DFT results

Calculations on Rb2Se5(010) surface in C2/m, #12 (film thickness 8.5 Å) with WC yield an electron affinity of 3.43 eV.
With r²SCAN, we obtain for the point defect Bi_Si in Ca5AuSi2 in Fmmm, #69 (1 in every 8 substituted) (remark: doubtful: the average over energy may be far from the value at the Fermi level itself, and can even change the other way) a density of states within about 0.4 eV of the Fermi level of 0.516 states/eV per atom.
Calculations on TiNi2Si6 in C2/m, #12 with r²SCAN yield a volume of 14.0 Å³ per atom.
With r²SCAN, we obtain for a neutral Si vacancy in HfPt2Si2 in I4/mmm (25-atom cell) a mean outward shift of the defect site's first shell of neighbours of -0.221 Å and a largest shift of a host atom of 0.394 Å.
Calculations on Hg3Se2Te(010) surface in Cc, #9 (film thickness 6.7 Å) with r2SCAN+D4+SOC (remark: doubtful: it includes the strain energy of another functional's geometry) yield a surface energy of 0.27 J/m².
With r²SCAN, we obtain for LaRh4In6(001) surface in I-42m, #121 (film thickness 14.9 Å) a surface energy of 1.18 J/m².
Calculations on Hf2Co2In in P4/mbm, #127 with GGA-PBEsol yield a computed band gap of 0.00 eV.
With GGA-PBEsol, we obtain for Sr2VN3(001) surface in C2/c, #15 (film thickness 12.2 Å) a computed smallest direct gap of 1.718 eV.
With r²SCAN, we obtain for AgAl3(110) surface in P4/nmm, #129 (film thickness 10.2 Å) a density of states within about 0.2 eV of the Fermi level of 0.430 states/eV per atom.
With r²SCAN, we obtain for V4Cr5 in I4/mmm, #139 a lattice constant a of 8.683 Å, a lattice constant c of 2.881 Å, a density of 7.090 g/cm³, a mean distance to the nearest neighbour of 2.468 Å and a shortest distance between two atoms of 2.465 Å.
Calculations on NiAgCu2In2(11-20) surface in P3m1, #156 (film thickness 6.6 Å) with HSE yield a computed band gap of 0.00 eV.
With RPA@r2SCAN, we obtain for TiPdGe in P-62m a formation energy of -0.72 eV per atom.